We ran PBE on the (11-20) surface of Hg2PBr in R3m (8.7 Å film) and found that its theoretical bandgap energy is 1.31 eV.

We ran PBEsol on the (110) surface of Ti2ZnSn in Pmmm (4.7 Å film) and found that its theoretical bandgap energy is 0.00 eV.